First-principles data

- Al5BP6 [Cm, no. 8], neutral point defect H_{i}, 36-atom cell, μi = μi(pure element): PBE+D3(BJ) (remark: doubtful: it includes the strain energy of another functional's geometry) formation enthalpy 0.10 eV
- Si4GeC3 [P-43m], neutral C interstitial, 32-atom cell, from the pure elements: r²SCAN (remark: doubtful: it includes the strain energy of another functional's geometry) formation enthalpy 1.92 eV
- ordered W0.5Mo0.5Se2 [P-6m2, no. 187], neutral point defect Va_{Se} (next to 3 Mo), 24-atom cell, μi = μi(pure element): PBE (remark: doubtful: it includes the strain energy of another functional's geometry) formation enthalpy 2.55 eV
- cubic indium(III) nitride, neutral point defect Va_{N}, N-rich environment, 32 atoms per supercell: r2SCAN+D4 (remark: doubtful: it includes the strain energy of another functional's geometry) formation enthalpy 1.88 eV
- bismuth pentafluoride [I4/m, no. 87], neutral point defect H_{i}, Bi-rich environment, 24 atoms per supercell: PBEsol+D3(BJ) (remark: doubtful: it includes the strain energy of another functional's geometry) formation enthalpy -2.09 eV
- zinc-blende InSb [F-43m], neutral Sb-on-In antisite, 32-atom cell, In-rich: PBE formation enthalpy 1.48 eV
- ordered ZrGe0.5Si0.5O4 [I-4, no. 82], neutral point defect Ge_{Zr} (site 2 of 2), 24-atom cell, μi = μi(pure element): SCAN (remark: doubtful: it includes the strain energy of another functional's geometry) formation enthalpy 9.37 eV
- WNbS2Se2 [P-6m2, no. 187], neutral point defect Va_{S}, 24-atom cell, μi = μi(pure element): revPBE (remark: doubtful: it includes the strain energy of another functional's geometry) formation enthalpy 3.14 eV
- α-tellurium dioxide [P41212, no. 92], neutral point defect H_{i}, O-rich environment, 24 atoms per supercell: MACE-MPA-0+D3(BJ) (machine-learned potential) formation enthalpy -0.33 eV
- ordered In0.75Ga0.25Se0.75S0.25 [P3m1, no. 156], neutral point defect Va_{Ga}, 32-atom cell, μi = μi(pure element): LDA (remark: doubtful: it includes the strain energy of another functional's geometry) formation enthalpy 2.41 eV
- Nb3Ir [Pm-3n], neutral Ir vacancy, 32-atom cell, Nb-rich: SCAN (remark: doubtful: it includes the strain energy of another functional's geometry) formation enthalpy 3.64 eV
- orthorhombic dinickel silicide, neutral point defect Va_{Si}, Ni-rich environment, 24 atoms per supercell: vdW-DF-cx (remark: doubtful: it includes the strain energy of another functional's geometry) formation enthalpy 0.68 eV
- RuWSi [P31m, no. 157], neutral point defect Va_{Si} (9-fold site), 27-atom cell, μi = μi(pure element): MACE-MPA-0 (machine-learned potential) formation enthalpy 2.33 eV
- Cd3S2Se [P3m1, no. 156], neutral point defect Cd_{Se}, 24-atom cell, μi = μi(pure element): SevenNet-l3i5+D3(BJ) (machine-learned potential) formation enthalpy 2.94 eV
- LiYCu4 [F-43m], neutral Y vacancy, 24-atom cell, from the pure elements: SevenNet-l3i5 (machine-learned potential) formation enthalpy 1.69 eV
- ordered Sn0.5Ge0.25Si0.25 [R3m, no. 160], neutral point defect Si_{Ge}, 28-atom cell, μi = μi(pure element): MACE-MPA-0 (machine-learned potential) formation enthalpy 0.25 eV
- Pb2Ag5O6 [P-31m, no. 162], neutral point defect N_{i}, 26-atom cell, μi = μi(pure element): PBE (remark: doubtful: it includes the strain energy of another functional's geometry) formation enthalpy 2.91 eV
- WTaS2Se2 [P3m1, no. 156], neutral point defect Va_{Ta}, 24-atom cell, μi = μi(pure element): PET-OMAD-S (machine-learned potential) (remark: doubtful: it includes the strain energy of another functional's geometry) formation enthalpy 4.72 eV
- 4H-SiC [P63mc], neutral C vacancy (site 2 of 2), 32-atom cell, C-rich: PET-OMat-S (machine-learned potential) formation enthalpy 3.54 eV
- ordered ZnS0.5Se0.5 [P3m1, no. 156], neutral point defect Va_{S}, 36-atom cell, μi = μi(pure element): PBEsol+D3(BJ) (remark: doubtful: it includes the strain energy of another functional's geometry) formation enthalpy 4.17 eV
- ordered In0.5Ga0.5N [Cm, no. 8], neutral point defect Va_{N} (site 6 of 6), 36-atom cell, μi = μi(pure element): PBE formation enthalpy 1.73 eV
- cubic tin monotelluride, neutral point defect Va_{Sn}, Te-rich environment, 32 atoms per supercell: PBE (remark: doubtful) formation enthalpy 0.40 eV
- BeZrSi [Cmcm, no. 63], neutral point defect Be_{Si}, +0.75% biaxial epitaxial strain on (10-10) (ordered-phase indexing), 24-atom simulation cell, elemental phases as reference: LDA formation enthalpy 1.67 eV
- NbSF2 [P4/mmm, no. 123], neutral point defect Va_{Nb}, 32-atom cell, μi = μi(pure element): PBE formation enthalpy 0.78 eV